## Zr10Ir3Pt3 (P-62m, hexagonal)
r²SCAN results
formation energy: -0.9 eV/atom

## Na2MgSn (P63/mmc, hexagonal)
r²SCAN results
density: 2.85 g/cc
signed distance to the hull of all other phases (positive above): -39 meV atom⁻¹
atomisation energy per atom: 2.07 eV/atom

## hR24-WB3 (R-3m)
r²SCAN+rVV10 results
formation energy: -0.3 eV/atom

## La2WO4(TeO3)2 (C2/c, monoclinic)
HSE06 results
calculated smallest valence-to-conduction band separation at the same k-point: 4.81 eV

## Ag4Hg3Sn2Se9 (P1, triclinic)
r²SCAN results
ε_∞: 9.53
wavenumber of the lowest optical phonon at the Γ point: 14 1/cm
max. Gamma-point phonon frequency (incl. LO/TO splitting): 237 1/cm

## Au2(SeO3)2(SeO4) (Cmc21)
r²SCAN+D4 results
bulk modulus: 40 GPa

## HfSe2I2 (C2/m)
HSE06 results
calculated E_g: 2.3 eV

## ErHg2Pb (P4/mmm, tetragonal)
r²SCAN+rVV10 results
elongation ratio of the Wulff shape: 1
flatness of the equilibrium crystal habit: 1.038
Wulff area fraction of the main facet family: 38 %
mean specific surface energy of the Wulff polyhedron: 0.91 J/m^2
formation energy of a 5 nm nanoparticle: -0.241 eV/atom
equilibrium morphology sphericity: 0.96

## InTi8Nb8Sb7O48 (P1), (1-10) surface
r²SCAN results
specific surface energy: 0.8 J/m^2

## ordered ZnSnSb1.5P0.5 (C2, monoclinic)
the study of doping limits (r²SCAN+rVV10, against HSE06's band edges) results
n-type doping limit below the conduction band minimum: 0.07 eV
p-type Fermi-level pinning energy above the valence-band maximum: -0.37 eV

## rock-salt ZrC (Fm-3m), dilute Re solute
r²SCAN results
dissolution energy of rhenium: 1.21 eV
solution energy of Re at the solubility limit: 1.34 eV
V(cell with one Re solute) − V(pristine cell): -8.7 Å^3

## Ba12Ga3O4 (Im-3, cubic), (211) slab
r²SCAN+rVV10 results
remark: perhaps lowered by a distortion
specific surface energy: 0.6 J/m^2

## alpha-Al4SiC4, compare: mixture
BEEF-vdW against the same mixture relaxed again results
reaction energy for formation from competing phases with the BEEF-vdW functional: 51 meV atom⁻¹

## Co3Ga (P63/mmc), (11-20) surface
r²SCAN results
E_vac − E_F: 4.5 eV

## Zr8C4O3 (C2/m, monoclinic), F in an interstitial position
PBEsol results
binding energy of an extra fluorine atom to the host lattice: 3.15 eV
relaxation volume Ω_rel of an interstitial fluorine atom: 3.6 Å^3
total magnetic moment of the cell with one extra F atom relative to the pristine cell: 0.00 μ_B

## Si2Se (Cmcm, orthorhombic)
r²SCAN results
V/N: 24 Å^3/atom

## ThRh2In2 (Cmc21, orthorhombic)
r²SCAN results
bulk modulus: 113 GPa

## XeTe2O2F10 (P21/c)
r²SCAN+rVV10 results
modulus of rigidity: 7 GPa
Young's modulus of elasticity: 19 GPa

## PrNiGe2 (Cmcm, orthorhombic)
r²SCAN results
modulus of rigidity: 56 GPa
Young's modulus of elasticity: 142 GPa

## Er2TeO6 (P42/mnm), (100) surface
r²SCAN results
specific surface energy: 1.4 J/m^2

## CuHg2AlTe4 (Pmn21, orthorhombic), (010) slab, slab: large
the study of adsorption in HSE06+D4 (starting from r²SCAN's structures) results
E_ads of CO (HSE06+D4): -0.17 eV

## Sr5Ge2N6 (C2/c, monoclinic)
the study of doping limits (r²SCAN, against HSE06's band edges) results
n-type doping limit below the conduction band minimum: -0.37 eV
p-type Fermi-level pinning energy above the valence-band maximum: 0.93 eV
larger of the n-type and p-type doping limits: 0.93 eV

## La4PdCu3 (Pm)
LDA results
density: 7.71 g/cc
signed distance to the hull of all other phases (positive above): 7 meV atom⁻¹
total DOS at the Fermi energy: 0.88 per eV per atom

## SrTi7Co16Ge8 (Fm-3m, cubic)
r²SCAN results
maximum local moment m_max: 1.17 μ_B
saturation magnetization: 0.40 T
spin polarization ratio at the Fermi energy (absolute value): 100 %
energy of the lowest non-ferromagnetic order relative to the ferromagnetic state: 23 meV per magnetic atom

## ordered BeSn0.5Si0.5As2 (I-4, tetragonal)
a search for surface states (r²SCAN) results
remark: may differ on a face or cut of like energy
calculated extension of empty surface states into the gap from the conduction band edge: 0.51 eV
calculated extension of filled surface states into the gap from the valence band edge: 0.00 eV
calculated total extent of surface states into the band gap: 0.51 eV

## Ta3C (R-3m, rhombohedral)
r²SCAN results
E_ad of H using r²SCAN: -1.427 eV

## ZrNbRh6 (P63/mmc, hexagonal)
r²SCAN results
bulk modulus: 252 GPa

## Ti2NbMo2 (R-3m, rhombohedral)
r²SCAN results
density: 7.69 g/cc
signed distance to the hull of all other phases (positive above): -1 meV atom⁻¹
atomisation energy per atom: 5.52 eV/atom
total DOS at the Fermi energy: 1.07 per eV per atom

## ordered Ga0.25Al0.75P (P-43m, cubic), neutral Al-site vacancy
r²SCAN results
net magnetic moment of the vacancy supercell relative to the pristine supercell: 3 μ_B

## melilite-type Ba2FeGe2O7
r²SCAN results
density: 4.92 g/cc
signed distance to the hull of all other phases (positive above): 16 meV atom⁻¹
atomisation energy per atom: 5.34 eV/atom

## Mg2Ag3 (I4/mmm, tetragonal)
r²SCAN+rVV10 results
formation energy: -0.2 eV/atom

## Rb2V3O8 (P4bm, tetragonal)
a learned potential, on slabs that it relaxed and DFT didn't results
⟨γ⟩_Wulff (MLIP-relaxed slabs, not DFT-relaxed): 0.60 J/m^2
percentage area of the dominant form in the equilibrium habit, from slabs optimised with a machine-learned interatomic potential and not DFT: 60 %
Wulff shape flatness (MLIP-relaxed slabs, no DFT relaxation): 1.47
equilibrium crystal shape (ECS) elongation from MLFF-relaxed slabs without DFT relaxation: 1
equilibrium morphology sphericity (slabs optimised by ML potential, not by DFT): 0.90